First-principles data

1. orthorhombic Ta2O5 (space group Cmmm), Sn_Ta, with 25% tin: GGA-PBEsol (remark: doubtful) cell spin magnetic moment 0.439 μ_B, maximum site-projected spin moment 0.068 μ_B
2. orthorhombic SrLa7 (space group Immm): GGA-PBEsol E_form 0.1 eV/atom
3. rhombohedral Zn2In2O5 (space group R3m): N12 (remark: doubtful) average ε∞ 4.563, mean long-wavelength refractive index 2.136; vs experiment: Zn2In2O5 (phase not stated): refractive index = 2.4 (film, approximate value)
4. tetragonal La2Zn3InAl4 (space group P-4m2), In_La⁰, 30 atoms per supercell, pure elements as reference: HSE (remark: doubtful: it includes the strain energy of another functional's geometry) formation energy 3.7 eV
5. tetragonal Ti3RhZn2 (space group P4mm): PBEsol+DMFT computed energy band gap 0.0 eV
6. trigonal NbVP (space group P31m), Mn_V, substituted fraction x = 1/9: PET-OMat-S (machine-learned potential) substitution energy 0.2 eV
7. tetragonal ordered Ba2.5Sr0.5LaIn4 (space group I4/mmm): GGA-PBEsol isotropic aggregate VS 1.685 km s⁻¹, Debye temperature from elastic constants 172.2 K
8. Cs2PbBr4 (space group C2/m), (100) surface, 6.2 Å film: HSE surface formation energy 0.1 J/m²
9. monoclinic Hf3Fe8Ga (space group Cm), Ga_Fe⁰ (site 4 of 4), simulation box of 36 atoms: GGA-PBEsol DOS within ~0.4 eV of EF 0.856 states/eV per atom, electron spin polarization in an energy window around EF -3.41 %, cell spin magnetic moment 33.65 μ_B, maximum site-projected spin moment 1.751 μ_B
10. rhombohedral Pd6Ga6AlCd2 (space group R-3): r²SCAN mean atomic volume 17 A^3/atom
11. MgFeRhPt (space group F-43m): GGA-PBEsol (remark: without LO-TO splitting) top zone-centre optical mode 329 cm^-1
12. orthorhombic UReB4 (space group Cmmm), (010) face, slab thickness = 13.9 Å: r²SCAN+SOC work function 3.2 eV
13. monoclinic Ti2MnS6 (space group C2/m): r²SCAN maximum site-projected spin moment 3.048 μ_B
14. monoclinic MgBeSe2 (space group Cm), (010) face, slab thickness = 9.6 Å: r²SCAN+D3(BJ)-ATM electron affinity (EA) 3.0 eV
15. tetragonal Ca2AuCu4As3 (space group P-4m2): r²SCAN DOS within ~0.4 eV of EF 0.289 states/eV per atom
16. tetragonal FePt4Pd4 (space group I4/mmm), (110) face, slab thickness = 5.8 Å: GGA-PBEsol DOS within ~0.2 eV of EF 1.220 states/eV per atom, electron spin polarization in an energy window around EF -3.51 %, maximum site-projected spin moment 3.283 μ_B